Calculations on the (001) face of α-dimagnesium tricarbide (3.7 Å thick film) with PET-MAD-S 1.6 (machine-learned potential) yield a specific surface energy of 1.01 J/m^2.
Calculations on the (11-20) surface of Co3PdNi2 in P-6m2 (6.3 Å film) with vdW-DF2 (remark: doubtful: it includes the strain energy of another functional's geometry) yield a specific surface energy of 1.42 J/m^2.
Calculations on the (112̄0) face of trigonal GaIrO₆Sr in P312, trigonal (10.3 Å thick film) with r2SCAN meta-GGA yield a specific surface energy of 0.73 J/m^2.
With r²SCAN+SOC, we obtain for the (100) surface of HfNbSn in I4/mmm (8.0 Å film) (remark: doubtful: it includes the strain energy of another functional's geometry) a specific surface energy of 2.06 J/m^2.
With DFT-LDA, we obtain for the (010) face of orthorhombic CoGa₂ in Cmcm, orthorhombic (12.6 Å thick film) (remark: doubtful: it includes the strain energy of another functional's geometry) a specific surface energy of 1.54 J/m^2.
With EAM (force field), we obtain for the (11-20) surface of TiCoAl2 in R-3m (6.9 Å film) a specific surface energy of 1.31 J/m^2.
Calculations on the (010) face of orthorhombic TlI₃ (thallous triiodide) in Pnma, orthorhombic (12.4 Å thick film) with HSE06 hybrid DFT yield a specific surface energy of 0.03 J/m^2.
With PET-OMat-S+D3(BJ) (machine-learned potential), we obtain for the (101̄0) face of trigonal MoN₂Zr in P31m, trigonal (10.6 Å thick film) a specific surface energy of 3.16 J/m^2.
With HSE06 hybrid DFT, we obtain for the (112̄0) face of trigonal AsGa₂In₂N₃ in P3m1, trigonal (5.3 Å thick film) (remark: doubtful: it includes the strain energy of another functional's geometry) a specific surface energy of 0.87 J/m^2.
With vdW-DF3-opt2, we obtain for the (112̄0) face of hexagonal CaGeZn in P6̄m2, hexagonal (6.3 Å thick film) (remark: doubtful: it includes the strain energy of another functional's geometry) a specific surface energy of 1.17 J/m^2.
Calculations on the (101̄0) face of trigonal Al₂Cu₄Zn₃ in P3̄m1, trigonal (10.8 Å thick film) with PET-OMat-S (machine-learned potential) yield a specific surface energy of 1.08 J/m^2.
Calculations on the (100) face of monoclinic N₅Nb₃Ti₂ in C2/m, monoclinic (10.2 Å thick film) with r²SCAN+SOC (remark: doubtful: it includes the strain energy of another functional's geometry) yield a specific surface energy of 1.68 J/m^2.
With HISS, we obtain for the (100) face of monoclinic Ag₂Ga₂SSe₃ in C2, monoclinic (5.4 Å thick film) (remark: doubtful: it includes the strain energy of another functional's geometry) a specific surface energy of 0.72 J/m^2.
With r2SCAN meta-GGA, we obtain for the (100) face of tetragonal As₂CoLa in P4/nmm, tetragonal (11.7 Å thick film) (remark: doubtful) a specific surface energy of 0.94 J/m^2.
With HSE06 hybrid DFT, we obtain for the (001) face of orthorhombic Ca₂SrTe₃ in Immm, orthorhombic (20.4 Å thick film) a specific surface energy of 0.68 J/m^2.
Calculations on the (100) face of tetragonal La₂MgY in I4̄m2, tetragonal (7.4 Å thick film) with HSE06 hybrid DFT (remark: doubtful: it includes the strain energy of another functional's geometry) yield a specific surface energy of 0.78 J/m^2.